DFT results

monoclinic tantalum disilicide (TaSi2) (No. 12)
functional: DFT (r2SCAN)
mean distance between the Si site and its first-shell neighbors: 2.656 angstrom